Simulation summary

Within r²SCAN+rVV10, GaSe (gallium selenide) (space group C2/m, No. 12) is found to have an exfoliation energy of 15.0 meV/Å², an exfoliation energy of 72 meV/atom, a layer ionisation energy of 5.54 eV and a layer electron affinity of 3.48 eV. Within DFT-r2SCAN, the (100) face of Ti3InN (titanium indium nitride) (space group Pm-3m, No. 221) (TiIn-terminated, with Ti2N beneath) is found to have a work function of 4.1 eV. N incorporated on the Se sublattice in Zn3GaAlSe6 (zinc gallium aluminum selenide) (space group R3, No. 146) (9b site (0.0, 0.34, 0.13), under growth conditions most favorable to the defect) was studied in r²SCAN with HSE06 band edges (remark: further charges may be stable), where its formation energy with Fermi level in mid gap equals 2.27 eV. Within DFT-HSE06, interstitial H next to interstitial H in α-quartz SiO2 (space group P3221) (remark: the host may rearrange around H_i–H_i(-2)) is found to have a binding energy (positive if they attract) (Fermi level at the conduction band's bottom) of -0.63 eV.